Simulation summary

polar dissociation of an isolated RuOBr<sub>2</sub> molecule to RuBr<sub>2</sub>⁺ and O⁻ by electron impact
functional: PBE0-D3(BJ)//ωB97X-D3(BJ)
remark: not checked against measurements; a ground state's spin is unsure
thermochemical threshold energy at 0 K: 12.00 eV

AlN (space group P6<sub>3</sub>mc, No. 186), cleavage along a (10-10) plane decorated with H interstitials, wurtzite structure, 3.24 H per nm² or 1 per 2 primitive cells of the plane, neutral cell, cut between atomic planes 1.79 Å apart, with Al and N outermost on both sides
functional: PBEsol on rescaled r²SCAN geometries
remark: not checked against measurements
change in the rigid work of separation per H atom (from the pure crystal's): -0.99 eV
peak traction (in rigid separation, estimated at r2SCAN's peak opening): 39.5 GPa
relative change in the peak traction (from the pure crystal's, estimated at r2SCAN's peak opening): -6.3 %